When Ti$_{2}$NbAl [P4/mmm, no. 123] is calculated with r²SCAN, the crystallographic density D$_{x}$ is 5.304 g cm⁻³, the average distance from each atom to its closest neighbor is 2.792 Å, the a is 3.296 Å, the c-axis lattice parameter is 6.212 Å and the Nb-site bond length averaged over the 14 nearest neighbours is 2.976 Å. In the lab, NaHSe (phase not stated) shows a formation enthalpy of -27.8 kcal/mol (298 K). When NaHSe [P4/nmm] is calculated with SevenNet-l3i5+D3(BJ) (machine-learned potential), the formation energy per atom is -0.55 eV per atom. When yttrium monoselenide [Fm-3m, no. 225] (in the unit cell of YS) is calculated with v2-sregTM, the density of electronic states g(E) within roughly 0.2 eV on either side of the Fermi level is 0.430 states/eV per atom and the Fermi-surface average of v$_{F}$ is 9.469 10⁵ m/s. When Au$_{2}$AgCu$_{2}$In$_{2}$ [C2/m, no. 12] is calculated with r²SCAN, the density of electronic states g(E) within roughly 0.2 eV on either side of the Fermi level is 0.251 states/eV per atom. When MgTiZn [P4/nmm, no. 129] (in the unit cell of MgHfZn) is calculated with PBEsol, the calculated E$_{g}$ is 0.00 eV. When CaLaGaSi [Amm2, no. 38] is calculated with HSE06, the formation energy per atom is -0.68 eV per atom. When Ir$_{4}$Pt$_{6}$Ni$_{2}$CuAu$_{3}$ [P1, no. 1] (under 1.5 GPa pressure) is calculated with r²SCAN, the density of electronic states g(E) within roughly 0.4 eV on either side of the Fermi level is 1.065 states/eV per atom. When Cu3Si [Fm-3m] (on the lattice of Fe3Si) is calculated with TM, the density of electronic states g(E) within roughly 0.2 eV on either side of the Fermi level is 0.208 states/eV per atom and the Fermi-surface average of v$_{F}$ is 11.29 10⁵ m/s. We ran PBEsol on SrPbTeO$_{6}$ [P312, no. 149] and found that its formation energy per atom is -1.60 eV per atom. We ran LDA on Rb$_{2}$LiAlH$_{6}$ [Fm-3m, no. 225] and found that its average volume per atom is 12.1 Å3/atom. When CsLaPbF6 [P321] (P3 order with 40% unlike pairs) is calculated with HSE06+BSE (remark: doubtful), the binding energy of the first direct exciton is 0.961 eV, the energy of the first bright exciton is 5.563 eV and the real part of the complex refractive index at 589 nm with excitonic effects is 1.747. When ZrTaSiGe [Pmmm, no. 47] is calculated with r²SCAN, the density of electronic states g(E) within roughly 0.2 eV on either side of the Fermi level is 0.468 states/eV per atom and the Fermi-surface average of v$_{F}$ is 6.253 10⁵ m/s. We ran PBEsol on La3Rh2NiSn3 [P-62m] and found that its formation energy per atom is -0.83 eV per atom. We ran N12 on Sc$_{3}$GeN [Pm-3m, no. 221] (under 12 GPa pressure) and found that its density of electronic states g(E) within roughly 0.2 eV on either side of the Fermi level is 0.504 states/eV per atom. We ran PBEsol on Cu$_{2}$InBO$_{4}$ [I-4, no. 82] and found that its density of electronic states g(E) within roughly 0.2 eV on either side of the Fermi level is 0.460 states/eV per atom. We ran HSE06+BSE on Ge$_{2}$H$_{4}$O$_{2}$SSe [Pc, no. 7] and found that its binding energy of the first direct exciton is 0.675 eV and its real part of the complex refractive index at 589 nm with excitonic effects is 2.272.